DFT results

Formula; Symmetry; Method; Result; experiment
trigonal Ge2MgSe2Te; P-3m1; r²SCAN+rVV10; magnetic moment 0.00 μB/atom; -
orthorhombic Ba2CsFO6Pu2; Cmcm; DFT-HSE06; "theoretical minimum direct band gap 2.54 eV; theoretical E_g^SOC 2.30 eV"; -
monoclinic Ag2Au4Pt3(130) surface; C2/m; r²SCAN+rVV10; surface formation energy 1.64 J/m²; -
PdGe2; Cmce; DFT-PBEsol; formation energy -0.29 eV atom⁻¹; -
orthorhombic barium cuprate; Cmcm; r²SCAN+U; K_0 89 GPa; BaCuO2 (Im-3m): bulk modulus = 114 GPa
orthorhombic AlAu; Pnma; DFT (LDA); "mass per unit volume 11.18 g/cc; ΔE vs. competing phases -18 meV per atom; electronic DOS g(E_F) 0.23 per eV per atom"; AlAu (distorted MnP (B31) type, P21/m): density = 11 g/cm³ (X-ray density, Guinier X-ray diffraction)
monoclinic Ag3O6PbZn2; C2/m; r²SCANh; theoretical energy band gap 0.00 eV; -
monoclinic GaInK2S4(001) surface; C2/c; DFT-r2SCAN; IP 5.73 eV; -